[B3LYP-D4/C-PCM with 12 explicit outer waters] [Ti(C₆H₄O₂)(OH)₃(H₂O)]⁻ dissolved in water, octahedral, singlet, ligand bound by 2 phenolic O; ligand, in any protonation state: catecholate: mean bond length from Ti to the ligand's phenolic O = 2.041 Å, average Ti–OH bond length = 1.867 angstrom, average Ti–Ow bond distance = 2.280 angstrom, number of hydrogen bonds accepted from the solute by outer-shell water molecules = 5, total number of HBs accepted from the outer solvating waters = 7